First-principles data

| Formula | Symmetry | System | Functional | Remark | Result |
|---|---|---|---|---|---|
| cubic Laves phase NaAu₂ | - | - | PBEsol | - | density of states within about 0.2 eV of the Fermi level 0.232 states/eV per atom |
| Au1 Li1 Sc1 Sn1 | F4̄3m | - | r2SCAN+rVV10 | - | density of states within about 0.2 eV of the Fermi level 0.504 states/eV per atom; mean Fermi velocity 4.425 10⁵ m/s |
| bcc Mg | - | - | PBEsol | - | density of states within about 0.2 eV of the Fermi level 0.427 states/eV per atom; elastic constant C11 35.44 GPa; elastic constant C12 37.10 GPa; elastic constant C44 31.64 GPa |
| Mn3AuZn2 | Cmmm | +1.6% uniaxial strain along [001] | RPBE | - | density of states within about 0.2 eV of the Fermi level 0.806 states/eV per atom; spin polarisation near the Fermi level -62.30 %; largest spin moment on one atom 3.329 μB |
| S2 Se2 Sn1 Ti1 | C2/m | - | PBE+D3(BJ) | - | density of states within about 0.2 eV of the Fermi level 0.289 states/eV per atom |
| C40 TaGe₂ | - | - | r²SCAN | - | density of states within about 0.2 eV of the Fermi level 0.354 states/eV per atom; energy relative to the MoSi2 type structure -53.01 meV/atom |
| Au1 Cs2 O6 Pt1 | Fm3̄m | at a pressure of 20 GPa | PBE | - | density of states within about 0.2 eV of the Fermi level 0.936 states/eV per atom |
| Co2PtAl | Pmmm | - | r2SCAN+rVV10 | - | density of states within about 0.2 eV of the Fermi level 0.760 states/eV per atom; mean Fermi velocity 2.843 10⁵ m/s; spin polarisation near the Fermi level -61.09 %; largest spin moment on one atom 1.603 μB |
| Se1 Sn1 Te1 | P3m1 | - | LDA | - | density of states within about 0.2 eV of the Fermi level 0.500 states/eV per atom; mean Fermi velocity 8.004 10⁵ m/s |
| FeCoB | Ima2 | -3% biaxial strain in the (001) plane | PBE | - | density of states within about 0.2 eV of the Fermi level 0.708 states/eV per atom; spin polarisation near the Fermi level -18.85 %; largest spin moment on one atom 2.017 μB; mean in-plane stress, positive in tension -13.94 GPa |
| As4 Ga2 P1 Sb3 | R3m | - | PBEsol | doubtful: the cells may differ in a second way, such as a distortion that only some of them made, so their differences needn't come from the stated change | density of states within about 0.2 eV of the Fermi level 0.098 states/eV per atom |
| Hg1 Pd2 Ti1 | Fm3̄m | - | PBEsol | - | density of states within about 0.2 eV of the Fermi level 0.855 states/eV per atom; mean Fermi velocity 3.536 10⁵ m/s |